DFT results

Task: estimate the PBEsol result for Hf₃Zr₂TiC₄N₂ (P2₁/m).
Answer: net magnetization 0.00 μ_B/atom

Task: estimate the r²SCANh result for Cu₁₇Hg₇Ge₇PS₃₂ (P4̄2m).
Answer: net magnetization 0.00 μ_B/atom

Task: estimate the r2SCAN result for Ca₄Cu₅Ag (C2/m).
Answer: cell volume per atom 20.5 A^3/atom

Q: What does r²SCANh give for Pb₄ZrTi₃O₁₂ (I4mm)?
A: The cell volume per atom is 13.3 A^3/atom.

Q: What does r2SCAN give for a neutral S vacancy in Ca₄Sc₇HfZr₄AsS₂₃ (P1) (S-rich)?
A: The E_form is 3.90 eV.

Task: estimate the HSE06 result for K₃₁Ga₁₁Te₁₂ (P3).
Answer: calculated electronic band gap 0.96 eV

Task: estimate the r²SCAN+rVV10 result for the (001) ErZrNi surface (Pnma) (no spin).
Answer: vacuum work function 2.98 eV

Task: estimate the r2SCAN result for RaBe₂As₂ (P3̄m1).
Answer: formation energy per atom -0.56 eV per atom

Task: estimate the r2SCAN result for η-W₃Co₃C.
Answer: formation energy per atom 0.05 eV per atom

Q: What does the study of a defect (r²SCAN, against HSE06's band edges) give for P substituting for S in Ga₂S₃ (Cmc2₁)?
A: The ΔHf of the defect at EF = E_VBM + Eg/2 in its most favorable growth limit is 0.80 eV.

Task: estimate the r²SCAN+rVV10 result for Na₂Ba₄O₅ (P1̄).
Answer: net magnetization 0.00 μ_B/atom

Q: What does r2SCAN give for the (011) Cd₁₅PbGe₈Si₈P₃₂ surface (P2)?
A: The surface energy σ is 0.72 J m⁻².

Task: estimate the r²SCAN+rVV10 result for the (001) CdInF₃ surface (P4/nmm).
Answer: surface energy σ 0.28 J m⁻²

Q: What does HSE06 give for In₄P₃N₉ (P2₁)?
A: The formation energy per atom is -0.16 eV per atom.

Task: estimate the r2SCAN result for Hf2Tl2N (P-3m1).
Answer: ρ_calc 13.57 g cm⁻³, energy relative to competing phases 203 meV atom⁻¹, cohesive energy (E_coh) 4.95 eV per atom and electronic density of states at the Fermi level N(EF) 0.65 per eV per atom

Task: estimate the r2SCAN result for interstitial He in Zr3O3N2 (P-1).
Answer: binding energy of a single interstitial He atom -0.40 eV, lattice volume expansion due to a single helium interstitial 1.5 Å3 and total magnetic moment of the cell with one extra He atom relative to the pristine cell 0.00 μB